compound & symmetry & theory & result \\
\hline
tetragonal In3ScY12 & P4/mmm & r2SCAN & electrons per atom (filled shells, Y 4d) 2.1; band centre from the Fermi level (filled shells, Y 4d) -1.08 eV; electrons per atom (filled shells, Sc 3d) 1.6; band centre from the Fermi level (filled shells, Sc 3d) -0.66 eV; electrons per atom (filled shells, In 5s) 1.2; band centre from the Fermi level (filled shells, In 5s) -5.63 eV \\
monoclinic TcCd2I8 & C2/m & r2SCAN+rVV10 & electrons per atom (filled shells, Cd 4d) 10; band centre from the valence band top (filled shells, Cd 4d) -8.12 eV; electrons per atom (filled shells, Tc 4d) 5.5; band centre from the valence band top (filled shells, Tc 4d) -3.02 eV; electrons per atom (filled shells, I 5p) 5.3; band centre from the valence band top (filled shells, I 5p) -1.87 eV \\